Calculated properties

| Crystal | Case | Theory | Remark | Result |
|---|---|---|---|---|
| unterminated 4H-SiC(11-20) surface | C atom (bonded to H, N and C, and to C of the surface; one of 2 alike) of intact adsorbed pyridine, at a coverage of 0.93/nm² | r2SCAN on r2SCAN+rVV10 geometries | - | ground-state Bader charge of C 0.36 e; Bader charge on C in the core-hole state, including the charge of the hole -0.69 e; adsorbate Bader electron gain in the core-hole state (overstates charge transfer) 0.68; range (max − min) of C 1s shifts over like atoms in the initial-state approximation 0.22 eV |
| bare (-111) surface of monoclinic HfO2 | C atom (bonded to H and 2 C; one of 4 alike) of intact adsorbed benzotriazole, at a coverage of 0.76/nm² | r2SCAN on r2SCAN+rVV10 geometries | at best metastable, as a reacted form is lower | ground-state Bader charge of C 0.04 e; range (max − min) of C 1s shifts over like atoms in the initial-state approximation 0.28 eV |